Calculated properties

- ZnLi4P2 (P63mc, #186): r²SCAN+rVV10 bulk modulus B_0 51 GPa
- Sn2Ru4TaY (P4/mmm, #123): r²SCAN bulk modulus B_0 198 GPa
- ZrSn2O6 (P-31m): r²SCAN bulk modulus B_0 202 GPa
- AlBe3RuB (R3m, #160): r²SCAN+rVV10 bulk modulus B_0 210 GPa
- Li2Sc2CO2 (R-3m): GGA-PBEsol bulk modulus B_0 134 GPa
- Be8YbAs2P4 (Immm, #71): r²SCAN bulk modulus B_0 86 GPa
- Be4HgI10 (C2/m, #12): r²SCAN bulk modulus B_0 5 GPa
- Ba2C3 (C2/m, #12): r²SCAN+rVV10 bulk modulus B_0 55 GPa